DFT results

Calculations on the gas-phase dissociative electron attachment e⁻ + CFCl2 → CCl2 + F⁻ with ωB97M-V//ωB97X-D3(BJ) (remark: not checked against measurements) yield a thermodynamic energy threshold E$_{thr}$ at 0 K of 0.81 eV.

With PBE0-D3(BJ)//ωB97X-D3(BJ), we obtain for electron-impact dissociative attachment of C$_{2}$F$_{5}$COF gas forming CF$_{3}$CFCFO and F⁻ (parent molecule: pentafluoropropionyl fluoride) (remark: not checked against measurements) a thermodynamic energy threshold E$_{thr}$ at 0 K of 1.16 eV.

Calculations on the gas-phase ion-pair process e⁻ + Zr(SiCl$_{3}$)Cl$_{3}$ → ZrCl$_{3}$⁺ + SiCl$_{3}$⁻ + e⁻ with r2SCAN-D4//ωB97X-D3(BJ) (remark: not checked against measurements) yield a thermodynamic energy threshold E$_{thr}$ at 0 K of 7.39 eV.

Calculations on electron-impact dissociative attachment of GaCl(NH$_{2}$)$_{2}$ gas forming Ga(NH$_{2}$)$_{2}$ and Cl⁻ with CCSD(T)//ωB97X-D3(BJ) (remark: not checked against measurements) yield a thermodynamic energy threshold E$_{thr}$ at 0 K of 1.07 eV.